Computed values

## La2Fe3RhGe4 (space group P-4m2), (1 0 3) facet
r2SCAN results
E_surf: 1.09 J/m^2